Task: estimate the PBEsol result for Br-site I (I_{Br}) (site 2 of 2) in Cs2TaSBr5 in I4mm, no. 107 (substitution level 1/20).
Answer: calculated widest gap near the Fermi level 1.554 eV and calculated gap between filled and empty levels 1.554 eV

Q: What does r2SCAN give for the (100) surface of Pd4Au3Al in I4/mmm, no. 139 (d_slab = 10.2 Å)?
A: The density of states within about 0.2 eV of the Fermi level is 0.290 states/eV per atom.

Q: What does r2SCAN give for a neutral In vacancy (V_{In}) in SrY3In4 in P4/mmm, no. 123 (32 atoms per supercell)?
A: The density of states within about 0.4 eV of the Fermi level is 0.581 states/eV per atom.

Task: estimate the PBEsol result for Nb2Sn3 in Cmce, no. 64.
Answer: elastic Debye temperature 304.3 K

Q: What does PBEsol give for the (100) surface of SrLa2S2F4 in I4/mmm (6.0 Å film)?
A: The electron affinity is 2.80 eV.

Q: What does r2SCAN+rVV10 give for NiZn6 in Cmcm, no. 63?
A: The density of states within about 0.4 eV of the Fermi level is 0.252 states/eV per atom.

Q: What does PET-MAD-S 1.6 (machine-learned potential) give for Al substituting for Be in Fr2BeSe2 in Ibam (1 in 6)?
A: The substitution energy is 0.07 eV.

Q: What does r2SCAN give for a neutral Ta-on-Hf antisite defect (Ta_{Hf}) in a sheet of HfZrTaSe6 (vs. pure elements, 36 atoms/cell)?
A: The formation energy is 1.88 eV.

Task: estimate the r2SCAN result for the (010) surface of TaNbWSi6 in Fmm2 (8.0 Å film) (remark: doubtful).
Answer: density of states within about 0.2 eV of the Fermi level 0.450 states/eV per atom

Task: estimate the BEEF-vdW result for a neutral interstitial N atom (N_{i}) in NaTi2O4 in Fd-3m, no. 227 (vs. pure elements, 28 atoms/cell) (remark: doubtful: it includes the strain energy of another functional's geometry).
Answer: formation energy 3.04 eV

Q: What does HSE06 give for Zn-site Al (Al_{Zn}) in La2Rh3Zn in R-3m, no. 166 (substitution level 1/4)?
A: The density of states within about 0.4 eV of the Fermi level is 0.336 states/eV per atom.

Q: What does PBEsol give for a neutral Mg-on-Cd antisite defect (Mg_{Cd}) in MgCdTe2 in Pmn21, no. 31 (32 atoms per supercell)?
A: The calculated widest gap near the Fermi level is 1.532 eV and the calculated gap between filled and empty levels is 1.532 eV.